Q: What does PBEsol give for Al1 Re1 Si1 (space group I4mm)?
A: The lowest optical phonon at the zone centre (negative if imaginary) is 260.5 cm⁻¹, the mean lattice thermal conductivity at 300 K is 22.48 W/(m K), the lattice thermal conductivity across the c axis at 300 K is 23.13 W/(m K), the lattice thermal conductivity along the c axis at 300 K is 21.19 W/(m K) and the mean lattice thermal conductivity at 300 K with a single isotope of each element is 22.75 W/(m K).

Task: estimate the LDA result for Al1 Ni1 Ru1 Ti1 (space group F-43m).
Answer: lowest optical phonon at the zone centre (negative if imaginary) 199.2 cm⁻¹